First-principles data

| formula | space group | system | functional | remark | result |
|---|---|---|---|---|---|
| cubic Ba2RhTaO6 | Fm-3m | - | DFT-r2SCAN | doubtful | electron effective mass 0.45 mₑ |
| tetragonal Ti3Mo2Cu | P4/mmm | - | DFT-r2SCAN | - | N(E) within ~0.2 eV of E_F 1.063 states/eV per atom; direction-averaged Drude plasma frequency 5.028 eV; ω_p (basal plane) 5.520 eV; ħω_p,c 3.860 eV; bulk resistivity × MFP, directional mean 7.886 10⁻¹⁶ Ω m²; basal-plane ρλ 6.537 10⁻¹⁶ Ω m² |
| hexagonal LuCuAl | P6_3mc | using the LuCuSn cell parameters | r²SCAN+SOC | - | N(E) within ~0.2 eV of E_F 0.527 states/eV per atom |
| tetragonal Mg3BN3 (magnesium boron nitride) | P4/mmm | +1.2% [110]/[001] shear strain | PET-OMAD-S (machine-learned potential) | - | κ_l,avg (300 K) 14.56 W/m·K; in-plane (⊥ c) lattice thermal conductivity at 300 K 16.35 W/m·K; κ_L,c(300 K) 10.98 W/m·K; lattice thermal conductivity (κ_xx + κ_yy + κ_zz)/3 at 300 K with one isotope per element 15.14 W/m·K |
| monoclinic TiSnPt2S7Te | Cm | - | r²SCAN+D3(BJ) | - | average volume per atom 21.4 Å3/atom |
| rhombohedral Sc2YAl2N5 | R3m | +1.5% equibiaxial strain in (0001) | DFT-r2SCAN | - | average volume per atom 11.0 Å3/atom |
| CTe2 | Ibam | - | PET-OMAD-S+D3(BJ) (machine-learned potential) | doubtful: it relaxed to a cell whose proportions differ from the given one's by over 8% | minimum optical phonon frequency ω_min at the Γ point (imaginary modes negative) 41.25 cm^-1 |
| orthorhombic ZrW2Si6 | C222 | - | DFT-HSE06 | - | average volume per atom 14.2 Å3/atom |
| cubic Ta3Mo5 | Im-3m | - | LDA (VWN) | - | N(E) within ~0.2 eV of E_F 0.510 states/eV per atom |
| NaMgBi | R-3m | - | r²SCAN+rVV10 | - | calculated minimum vertical band gap 0.693 eV |
| ZrPtS3Se | Cm | - | DFT-HSE06 | - | calculated minimum vertical band gap 1.319 eV |
| monoclinic CsAgO2 | C2/c | using the RbAgO2 cell parameters | DFT-PBEsol | - | static k value 6.4 |
| beta-zirconium monosilicide | - | -1.2% strain applied along the [010] axis | DFT-HSE06 | without LO-TO splitting | highest optical phonon frequency at Γ 406 cm^-1 |
| monoclinic ordered CuGa0.5Al0.5TeSe | C2 | - | DFT-PBEsol | - | hole effective mass (harmonic mean over directions) 0.169 mₑ; G_VRH 27.53 GPa; VRH Young's modulus 72.10 GPa; VRH Poisson's ratio 0.309; isotropic aggregate V_P 4.259 km s⁻¹ |
| rhombohedral CaCu4P2 | R-3m | - | MS-B86bl | - | N(E) within ~0.2 eV of E_F 0.203 states/eV per atom |
| tetragonal Zn2Pb3Te5 | I-4m2 | - | DFT-r2SCAN | - | average volume per atom 38.8 Å3/atom |
| In3Al2PSb4 | R3m | +1% biaxial strain in the (0001) plane | DFT-HSE06 | - | calculated minimum vertical band gap 0.284 eV |
| orthorhombic NbMo2 | Cmcm | under 2 GPa | HISS+SOC | - | N(E) within ~0.2 eV of E_F 0.355 states/eV per atom |
| 1T-vanadium diselenide | - | -1.6% equibiaxial strain in (0001) | HSE06+D3(BJ) | - | N(E) within ~0.2 eV of E_F 0.107 states/eV per atom; electron spin polarization in an energy window around E_F 38.15 %; maximum local spin moment 1.409 Bohr magnetons |
| monoclinic TlMgScI2Br4 | C2 | - | DFT-r2SCAN | - | average of the 6 shortest interatomic distances from the Sc site 2.740 Å |
| AuSnSb | P213 | - | r²SCAN+rVV10 | doubtful: it includes the strain energy of another functional's geometry | formation energy per atom -0.12 eV/atom |
| monoclinic Ge3SSe2 | C2/c | - | DFT-PBEsol | without LO-TO splitting | highest optical phonon frequency at Γ 190 cm^-1 |
| Hf2TiTe6 | R-3 | - | optB88-vdW | - | formation energy per atom -0.93 eV/atom |
| monoclinic BaSr2MgTe4 | P2/m | - | DFT-r2SCAN | - | average of the 6 shortest interatomic distances from the Mg site 3.191 Å |